DFT results

| crystal | symmetry | case | functional | remark | theoretical minimum direct band gap [eV] | observed |
|---|---|---|---|---|---|---|
| scandium aluminum nitride ScAlN2 | P-3m1, trigonal | - | PBEsol0 | - | 3.110 | - |
| MgSiO3 | R32 | - | r²SCAN | - | 6.330 | MgSiO3 (enstatite, Pbca): band gap = 8.8 eV (300 K, normal-incidence specular reflectance) |
| Sn5SSe2Te2 | R3m, rhombohedral | - | PBE0 | - | 0.753 | - |
| scandium indium gallium nitride ScIn3GaN5 | R3m, rhombohedral | - | HSE | - | 1.325 | - |
| 1T-HfS2 | - | under +1.2% shear between [1-100] and [11-20] | DD-RSH-CAM | - | 2.806 | - |
| K2CdGeCl6 | R3, rhombohedral | - | GGA-PBEsol | - | 2.721 | - |
| LiAgGa2S4 | I-42m | - | HSE | - | 2.636 | - |
| TlGaSSe | C2/m, monoclinic | +1.5% axial strain in the [100] direction | HSE | - | 1.424 | - |
| TeSe2 | C2, monoclinic | -2.25% isotropic strain within the (010) plane | rev-vdW-DF2 | doubtful: two programs disagree under rev-vdW-DF2 | 0.461 | - |
| AgTlTe | Pnma | - | HSE | - | 1.248 | - |
| B2Cl3I3 | Pm, monoclinic | - | evGW0@r²SCAN | - | 6.488 | - |
| zinc gallium telluride ZnGa2Te4 | P-42m, tetragonal | - | WC | - | 0.629 | ZnGa2Te4 (defect chalcopyrite, I-4): band gap = 1.35 eV (298 K) |
| InAl2As2Sb | P3m1, trigonal | - | QSGW | - | 1.534 | - |
| Ba2SrSeO6 | Fm-3m | on the lattice of Ba2CaSeO6 | evGW0@PBEsol | - | 5.769 | - |
| wolframite InTaO4 | - | - | HSE | - | 5.535 | - |
| Li2MgGeSe3S | P1 | - | HSE | - | 3.357 | - |